Simulation summary

| compound | expt. | functional | remark | result |
|---|---|---|---|---|
| a-ZrO1.22N0.52 on 4H-SiC | - | r2SCAN with hybrid band edges | a learned potential made the glass; this method failed a lab check: barrier for electrons | conduction band offset (ZrO1.22N0.52 minus 4H-SiC) -0.390 eV |
| Ir (001)/ZrO2 (001) (baddeleyite structure) stack | - | r2SCAN+rVV10 with HSE06 band edges | - | Schottky barrier height for electrons 1.87 eV |
| NbPd3 (001) [I4/mmm]/V2MoO8 (100) [Cmm2] interface | - | r2SCAN+rVV10 with HSE06 band edges | this method failed a lab check: a barrier's change between two metals on one substrate | Schottky barrier height for electrons 0.0450 eV; Schottky barrier height for holes 1.90 eV |
| CoGa (110) [Pm-3m]/MgI2 (0001) [P-3m1] interface | - | r2SCAN+rVV10 with HSE06 band edges | this method failed a lab check: a barrier's change between two metals on one substrate | Schottky barrier height for electrons 1.88 eV; Schottky barrier height for holes 2.26 eV |
| Ti8C5 (01-12) [R-3m]/SrS (100) [Fm-3m] interface | - | r2SCAN+rVV10 with HSE06 band edges | this method failed a lab check: a barrier's change between two metals on one substrate | Schottky barrier height for electrons 0.493 eV; Schottky barrier height for holes 2.92 eV |
| WSi2–Si (110) interface | WSi2 on Si: Schottky barrier for electrons = 0.65 eV (n-type Si, hexagonal WSi2 formed at 450 C, I-V), Schottky barrier for holes = 0.43 eV (p-type Si) | r2SCAN with HSE06 band edges | - | Schottky barrier height for electrons 0.573 eV; Schottky barrier height for holes 0.546 eV |
| a-Ba2La2O5 on 4H-SiC | - | r2SCAN with hybrid band edges | a learned potential made the glass; this method failed a lab check: barrier for electrons | conduction band offset (Ba2La2O5 minus 4H-SiC) -0.330 eV |
| La (111) [Fm-3m]/CaF2 (111) [Fm-3m] interface, coincidence cell 2 | - | r2SCAN+rVV10 with HSE06 band edges | this method failed a lab check: a barrier's change between two metals on one substrate | Schottky barrier height for electrons 1.75 eV; Schottky barrier height for holes 7.75 eV |
| Fd-3m Pd13Te3(100) on Fm-3m KCl(100) | - | r2SCAN+rVV10 with HSE06 band edges | this method failed a lab check: a barrier's change between two metals on one substrate | Schottky barrier height for electrons 2.45 eV; Schottky barrier height for holes 4.15 eV |
| HfSi2–SiGe (110) interface | - | r2SCAN with HSE06 band edges | - | Schottky barrier height for electrons 0.589 eV; Schottky barrier height for holes 0.445 eV |
| Pt (111) [Fm-3m]/PbI2 (0001) [P63mc] interface | - | r2SCAN+rVV10 with HSE06 band edges | this method failed a lab check: a barrier's change between two metals on one substrate | Schottky barrier height for electrons 0.397 eV; Schottky barrier height for holes 1.80 eV |
| NiAs (10-11) [P63/mmc]/ZnS (110) [F-43m] interface | - | r2SCAN+rVV10 with HSE06 band edges | this method failed a lab check: a barrier's change between two metals on one substrate | Schottky barrier height for electrons 1.63 eV; Schottky barrier height for holes 1.78 eV |
| La (111)/SrF2 (111) (fluorite type) stack | - | r2SCAN+rVV10 with HSE06 band edges | - | Schottky barrier height for electrons 1.89 eV |
| single-layer WSe2 on a TiN (100) electrode | - | r2SCAN+rVV10 with HSE06 band edges | this method failed a lab check: a barrier's change between two contacts, against spectra | Schottky barrier height for electrons 0.186 eV; Schottky barrier height for holes 1.56 eV |
| Li (110)/CaF2 (110) (fluorite type) stack | - | r2SCAN+rVV10 with HSE06 band edges | - | Schottky barrier height for electrons 2.01 eV |
| VN (100) [Fm-3m]/CaO (100) [Fm-3m] interface | - | r2SCAN+rVV10 with HSE06 band edges | this method failed a lab check: a barrier's change between two metals on one substrate | Schottky barrier height for electrons 1.91 eV; Schottky barrier height for holes 3.40 eV |